Simulation summary

InGaAlSb2As (space group C2) by revPBE+D3(BJ) (remark: doubtful: it includes the strain energy of another functional's geometry) => ΔE_mix vs. Imm2 InGaAlSb3 and Imm2 InGaAlAs3 12.98 meV atom⁻¹
ordered CoGe0.5Si0.5(001) (space group P21), 9.0 Å slab by DFT (PBEsol) => mean distance to the closest neighbouring atom 2.274 Å, distance between the top and bottom atomic planes of the slab 8.272 Å, smallest interatomic separation 2.200 Å
Sr2SeS (space group P4/mmm), (110) surface, 6.2 Å film by GLLB-SC => theoretical E_g 5.2 eV
Fe3Co(010) (space group Cmmm), 6.0 Å slab by MACE-MPA-0 (machine-learned potential) => γ_surf 2.4 J m⁻²
SnGeBr2I2 (space group P2/m), 2D form, 2 layers thick by HSE06@PBE => E_vac − E_CBM 4.0 eV
ordered Ta0.5Nb0.5Ga3 (space group Cmme) by DFT (PBE) => volume 16 Å³/atom
BaHfN2(11-20) (space group R3m), 5.5 Å slab by optB88-vdW => ionization energy 2.3 eV
ZrSnS3Se (space group P3m1), point defect S_{Sn}⁰, 24-atom simulation cell, with respect to the elemental phases by MACE-MPA-0 (machine-learned potential) (remark: doubtful: it includes the strain energy of another functional's geometry) => ΔE_f 3.2 eV